First-principles data

Rb2PdF5 in P4/mmm, at 2.5 GPa by PET-MAD-S 1.6 (machine-learned potential) -> lowest zone-centre optic mode frequency (negative when imaginary) 73.08 cm-1
ZnCdGeSe₄ in I4̄, tetragonal by GGA-PBEsol -> lowest zone-centre optic mode frequency (negative when imaginary) 61.89 cm-1
Cu₂Ca₂AsSb in P6̄m2, hexagonal by DFT-LDA -> lowest zone-centre optic mode frequency (negative when imaginary) 31.36 cm-1
WZrTaSi₆ in Fmm2, orthorhombic by PET-MAD-S 1.6 (machine-learned potential) -> lowest zone-centre optic mode frequency (negative when imaginary) 124.2 cm-1
BaSnF₆ (barium hexafluorostannate) in Fm3̄m, cubic, biaxial ε_∥ = +0.8%, (001) plane by PET-MAD-S 1.6 (machine-learned potential) -> lowest zone-centre optic mode frequency (negative when imaginary) 28.03 cm-1
ZrScN₂ in P4/mmm, tetragonal, ε = -1.5% along [110], all other strain components zero by HSE06 hybrid DFT -> lowest zone-centre optic mode frequency (negative when imaginary) 249.8 cm-1
TiSe2Cl2 in P-1, on the lattice of ZrSe2Cl2 by rVV10 -> lowest zone-centre optic mode frequency (negative when imaginary) 55.91 cm-1
RbCaSbI6 in P312, +0.75% biaxial strain in the (0001) plane by GGA-PBEsol -> lowest zone-centre optic mode frequency (negative when imaginary) 10.99 cm-1
Cd4STe3 in P3m1 by GGA-PBEsol -> lowest zone-centre optic mode frequency (negative when imaginary) 23.15 cm-1
HgCd₂Mg₂SeTe₄ in Cm, monoclinic, biaxial ε_∥ = -1%, (010) plane by r2SCAN meta-GGA -> lowest zone-centre optic mode frequency (negative when imaginary) 20.21 cm-1
Au₂TaMg in I4/mmm, tetragonal by GGA-PBEsol -> lowest zone-centre optic mode frequency (negative when imaginary) 81.91 cm-1, EPC constant λ 0.690, mean free path of electrons at room temperature 3.371 nm
InVTa in Imma, orthorhombic by HSE06 hybrid DFT -> lowest zone-centre optic mode frequency (negative when imaginary) 40.61 cm-1
Au₂MoMg in P4/mmm, tetragonal by PET-OMAD-S (machine-learned potential) -> lowest zone-centre optic mode frequency (negative when imaginary) 79.25 cm-1
BiInRb₂ in Cmcm, orthorhombic, cell parameters taken from Rb₂AuBi by MACE-MPA-0 (machine-learned potential) -> lowest zone-centre optic mode frequency (negative when imaginary) -64.81 cm-1
GeTl₂Se₂O₈ in R3̄m, rhombohedral by GGA-PBEsol -> lowest zone-centre optic mode frequency (negative when imaginary) -58.04 cm-1, ⟨ε_∞⟩ 4.553, zero-frequency electronic refractive index (directional average) 2.134, extraordinary minus ordinary refractive index -0.002
Zn₅Au in P6̄2m, hexagonal by WC -> lowest zone-centre optic mode frequency (negative when imaginary) 117.8 cm-1
ZrY₂MgN₄ in I4̄2m, tetragonal by r2SCAN+D3(BJ)-ATM -> lowest zone-centre optic mode frequency (negative when imaginary) 176.1 cm-1, ⟨ε_∞⟩ 5.872, zero-frequency electronic refractive index (directional average) 2.423, extraordinary minus ordinary refractive index 0.051
Ti₂WMoSi₄ in Pmm2, orthorhombic by SevenNet-l3i5 (machine-learned potential) -> lowest zone-centre optic mode frequency (negative when imaginary) 71.94 cm-1
V3Co4Zn in R-3m, on the lattice of Ti3Co4Zn by MACE-MPA-0 (machine-learned potential) -> lowest zone-centre optic mode frequency (negative when imaginary) 75.39 cm-1
Be₂MgSb₂ in P3̄m1, trigonal by GGA-PBEsol -> lowest zone-centre optic mode frequency (negative when imaginary) 44.43 cm-1
PdFe₇ in R3̄m, rhombohedral by EAM (force field) -> lowest zone-centre optic mode frequency (negative when imaginary) 122.4 cm-1
WLuSr₂O₆ in C2/m, monoclinic, strained +4.5% in shear between [100] and [010] by r2SCAN meta-GGA -> lowest zone-centre optic mode frequency (negative when imaginary) 47.94 cm-1
Ga₂NAs in P3m1, trigonal, biaxial ε_∥ = +1%, (112̄0) plane by SevenNet-0 (machine-learned potential) -> lowest zone-centre optic mode frequency (negative when imaginary) 42.33 cm-1
HfTiCu in P4/mmm by PET-OMat-S (machine-learned potential) -> lowest zone-centre optic mode frequency (negative when imaginary) 69.59 cm-1